DFT results

At the r2SCAN level, a (001) film of InVO4 (about 7 Å thick, with S for the outermost O) (remark: doubtful) shows a WF of 5.35 eV.
At the PBEsol level, the point defect I_{Cl} (site 1 of 2) in Cs₂NiBrCl₅ in I4mm (20% I substitution) (remark: doubtful) shows a reflectivity R(λ = 589 nm) of 14.19 %, a real part of the complex refractive index at 589 nm of 1.763 and an extinction coefficient at 589 nm of 0.764.